DFT results

According to r2SCAN, orthorhombic CdHgSSe [Pmm2, #25] (+3.6% biaxial strain in the (001) plane, other dimensions held) has an average distance from each atom to its closest neighbor of 2.653 Å, a minimum distance from S to its nearest neighbors of 2.623 Å and a first-shell S bond distance (max.) of 2.655 Å. According to PBEsol, rhombohedral Ba2PCl [R-3m, #166] (+3% biaxial strain in the (10-10) plane, other dimensions held) has an average distance from each atom to its closest neighbor of 3.216 Å, a minimum distance from Cl to its nearest neighbors of 3.394 Å and a first-shell Cl bond distance (max.) of 3.461 Å. According to r2SCAN, rhombohedral Li3Fe3PdO8 [R-3m, #166] (+1.6% biaxial strain in the (0001) plane, other dimensions held) has an average distance from each atom to its closest neighbor of 2.059 Å, a minimum distance from Li to its nearest neighbors of 2.180 Å and a first-shell Li bond distance (max.) of 2.185 Å. At the rev-vdW-DF2 level, PbSnO2 [P4mm] (+3.6% biaxial strain in the (001) plane, other dimensions held) shows an average distance from each atom to its closest neighbor of 2.300 Å, a minimum distance from Pb to its nearest neighbors of 2.388 Å and a first-shell Pb bond distance (max.) of 2.388 Å. At the r2SCAN level, rhombohedral ScAlN2 [R-3m, #166] (+3% uniaxial strain along [11-20], other dimensions held) shows an average distance from each atom to its closest neighbor of 2.110 Å, a minimum distance from N to its nearest neighbors of 2.077 Å and a first-shell N bond distance (max.) of 2.224 Å. At the r2SCAN level, a sheet of TiS2 (on the lattice of ZrS2) shows an average distance from each atom to its closest neighbor of 2.491 Å, a vertical distance between the top and bottom atoms of 2.584 Å and an avg. NN distance at the Ti site (6 neighbors) of 2.491 Å. At the PBE level, W3Cr3Ga2 [Pmm2] (on the lattice of V3Cr3Ga2) shows an average distance from each atom to its closest neighbor of 2.392 Å and an avg. NN distance at the W site (14 neighbors) of 2.732 Å. According to PBE, hexagonal technetium mononitride (TcN) [P63/mmc, #194] (+2.4% biaxial strain in the (0001) plane, other dimensions held) has an average distance from each atom to its closest neighbor of 2.182 Å, a minimum distance from Tc to its nearest neighbors of 2.182 Å and a first-shell Tc bond distance (max.) of 2.182 Å. At the PBE level, 3C-SiC [F-43m] (+1.5% shear strain between [001] and [110]) shows an average distance from each atom to its closest neighbor of 1.888 Å, a minimum distance from Si to its nearest neighbors of 1.888 Å and a first-shell Si bond distance (max.) of 1.905 Å. According to PBE, a two-dimensional structure of gallium(II) selenide (GaSe) (-1% uniaxial strain along a shortest lattice vector) has an average distance from each atom to its closest neighbor of 2.479 Å, a vertical distance between the top and bottom atoms of 4.833 Å, a minimum distance from Ga to its nearest neighbors of 2.469 Å, a first-shell Ga bond distance (max.) of 2.497 Å and an in-plane strain perpendicular to the loading direction of 0.227 %. At the r2SCAN level, tetragonal Sr2TiRuO6 [I4/m, #87] (on the lattice of Sr2HfRuO6) shows an average distance from each atom to its closest neighbor of 2.150 Å and an avg. NN distance at the Ti site (6 neighbors) of 1.995 Å. According to PBE, InAlPAs [Pmm2] (on the lattice of InAlPSb) has an average distance from each atom to its closest neighbor of 2.574 Å and an avg. NN distance at the As site (4 neighbors) of 2.657 Å. According to PBE, monoclinic MgZrTa2O8 [Cm, #8] (on the lattice of CdZrTa2O8) has an average distance from each atom to its closest neighbor of 1.965 Å and an avg. NN distance at the Mg site (7 neighbors) of 2.359 Å. According to PBEsol, trigonal Ga2AlP2As [P3m1, #156] (+2% uniaxial strain along [1-100], other dimensions held) has an average distance from each atom to its closest neighbor of 2.382 Å, a minimum distance from Ga to its nearest neighbors of 2.364 Å and a first-shell Ga bond distance (max.) of 2.458 Å. According to PBEsol, trigonal Zr2MoN3 [P-3m1, #164] (on the lattice of Ti2MoN3) has an average distance from each atom to its closest neighbor of 2.104 Å and an avg. NN distance at the Zr site (6 neighbors) of 2.139 Å. At the PBEsol level, Y3Hf3CoHg2 [Amm2] (-2.4% uniaxial strain along [010], other dimensions held) shows an average distance from each atom to its closest neighbor of 2.801 Å, a minimum distance from Co to its nearest neighbors of 2.494 Å and a first-shell Co bond distance (max.) of 2.949 Å.